crystal & symmetry & system & theory & remark & result \\
\hline
PdGeS$_{3}$ & C2/m & S on the Ge site (S$_{\mathrm{Ge}}$) & HSE06 & further charges may be stable & ε(0/+1) − E$_{v}$ 1.05 eV; E$_{c}$ − ε(0/+1) 1.17 eV \\
La$_{2}$Pd$_{2}$O$_{5}$ & P4$_{2}$/m & substitutional Zr impurity at the La site (Zr$_{\mathrm{La}}$) & DD-RSH-CAM & further charges may be stable & ε(0/+1) − E$_{v}$ 2.66 eV; E$_{c}$ − ε(0/+1) 1.10 eV \\
In$_{2}$Se$_{3}$ & Cc & H interstitial (H$_{\mathrm{i}}$) & HSE06 & - & ε(0/+1) − E$_{v}$ 1.46 eV; E$_{c}$ − ε(0/+1) 0.02 eV \\
wurtzite-derived Mg$_{2}$SbN$_{3}$ & - & N self-interstitial (N$_{\mathrm{i}}$) & HSE06 & further charges may be stable & ε(-1/0) − E$_{v}$ 2.29 eV; E$_{c}$ − ε(-1/0) 0.41 eV \\
Mg$_{3}$HgSe$_{4}$ & P$\bar{4}$3m & substitutional N impurity at the Se site (N$_{\mathrm{Se}}$) & r²SCAN+rVV10 with HSE06 band edges & further charges may be stable & ε(+1/+3) − E$_{v}$ 0.27 eV; E$_{c}$ − ε(+1/+3) 2.06 eV; ε(0/+1) − E$_{v}$ 0.49 eV; E$_{c}$ − ε(0/+1) 1.84 eV; ε(-1/0) − E$_{v}$ 0.53 eV; E$_{c}$ − ε(-1/0) 1.80 eV \\
Cu$_{3}$PS$_{4}$ & Pmn2$_{1}$ & substitutional Zn impurity at the Cu site (Zn$_{\mathrm{Cu}}$), site 2a at 0 0.15 0 & HSE06 & - & ε(0/+1) − E$_{v}$ 1.90 eV; E$_{c}$ − ε(0/+1) 0.34 eV; ε(-1/0) − E$_{v}$ 1.90 eV; E$_{c}$ − ε(-1/0) 0.34 eV \\
BaZnSnS$_{4}$ & Fdd2 & Sn vacancy (V$_{\mathrm{Sn}}$), site 16b at 0.07 0.38 0.29 & r²SCAN+rVV10 with HSE06 band edges & further charges may be stable & ε(-4/-3) − E$_{v}$ 3.02 eV; E$_{c}$ − ε(-4/-3) 0.40 eV \\
Bi$_{7}$Ta$_{3}$O$_{18}$ & P1 & substitutional Cl impurity at the O site (Cl$_{\mathrm{O}}$), site 1a at 0.12 0.51 0.43 & HSE06 & - & ε(-1/+1) − E$_{v}$ 3.11 eV; E$_{c}$ − ε(-1/+1) 0.55 eV \\
BaSiO$_{3}$ & R$\bar{3}$m & Ba vacancy (V$_{\mathrm{Ba}}$), site 6c at 0 0 0.21 & HSE06 & further charges may be stable & ε(-2/+1) − E$_{v}$ 0.74 eV; E$_{c}$ − ε(-2/+1) 4.57 eV \\
B$_{2}$CS & I$\bar{4}$2d & C on the B site (C$_{\mathrm{B}}$) & HSE06 & - & ε(-1/+1) − E$_{v}$ 1.64 eV; E$_{c}$ − ε(-1/+1) 0.58 eV \\
CuHgSeBr & Pmma & Se on Br's site, site 2e at 0.25 0 0.49 & r²SCAN+rVV10 with HSE06 band edges & further charges may be stable & ε(-1/0) − E$_{v}$ 0.49 eV; E$_{c}$ − ε(-1/0) 1.32 eV \\
coesite (SiO$_{2}$) & C2/c & substitutional Al impurity at the Si site (Al$_{\mathrm{Si}}$), site 8f at 0.22 0.41 0.46 & DD-RSH-CAM & - & ε(-1/0) − E$_{v}$ 3.26 eV; E$_{c}$ − ε(-1/0) 7.25 eV \\